{"formula": "gaseous MgH(NEt2)", "case": "name: (diethylamido)hydridomagnesium", "xc": "G0W0@ωB97X-D3(BJ)//ωB97X-D3(BJ)", "remark": "not checked against measurements", "ionisation energy of occupied level 14, counted from the highest, degenerate levels grouped [eV]": 20.2, "ionisation energy of occupied level 15, counted from the highest, degenerate levels grouped [eV]": 22.8, "ionisation energy of occupied level 16, counted from the highest, degenerate levels grouped [eV]": 24.5, "ionisation energy of occupied level 17, counted from the highest, degenerate levels grouped [eV]": 26.9}
{"formula": "gaseous Sn(NMe2)2", "case": "name: bis(dimethylamido)tin", "xc": "G0W0@ωB97X-D3(BJ)//ωB97X-D3(BJ)", "remark": "not checked against measurements", "ionisation energy of occupied level 14, counted from the highest, degenerate levels grouped [eV]": 27.0}